Calculated properties

formula & system & functional & remark & activation energy of the reaction from the adsorbed state, from the local Arrhenius slope at 250 °C [eV] & common logarithm of the forward reaction rate coefficient (per second, from the adsorbed state) at 250 °C & log10 of the backward rate constant (s⁻¹) at 250 °C & log10 of the reaction probability at 250 °C \\
\hline
amorphous SiO2 with 4.1 OH per 100 Å² of surface & reaction O-H* + InMe3 → O-InMe2* + CH4 (InMe3 = trimethylindium), surface cell area 1.45 nm², p = 10 Pa & transition-state theory on rev-vdW-DF2//r2SCAN+rVV10 & this method missed its lab check on sticking probabilities; one patch of a glass that a learned potential made; the slab has a lower form & 0.01 & 12.6 & -2.3 & -0.6 \\